Calculated properties

compound; system; functional; remark; distance between the chlorine solute and its closest titanium neighbor [Å]; distance between the chlorine solute and its closest cobalt neighbor [Å]; distance between the chlorine solute and its closest silicon neighbor [Å]; magnetic moment of the Cl solute (Hirshfeld) [μB]; V_Vor(Cl solute) [Å^3]
Cl substituting for Si at the coincidence interface of Si-terminated CoSi2(111) with Ti(0001); most stable site, one solute atom per 0.86 nm², matched at 7:12 surface cells, rotated by 10.9°, Ti strained by -2.2% and -2.2%; DFT (r2SCAN); "an idealized interface, with no sites tried inside the Ti; the partner has distorted; the host has moments that may be an artifact; the interface was relaxed in a higher electronic state"; 2.30; 2.47; 3.16; 0.01; 13.7